reduced-density amorphous InGaZnO₄ (ρ = 5.53 g cm⁻³), Ga atom (bonded to 4 O; 3.86 Å from the defect) at an O vacancy (charge 0; the missing O was bonded to 1 In, 1 Ga and 1 Zn; nearest metals Zn at 2.2 Å, In at 2.2 Å, Ga at 2.6 Å, Zn at 3.2 Å and Zn at 3.3 Å)
functional: r2SCAN
remark: such values missed their lab check; a learned potential made the glass; it may ionize in a larger cell
nuclear quadrupole coupling constant C_Q of ⁷¹Ga: 19.4 MHz
ηQ: 0.32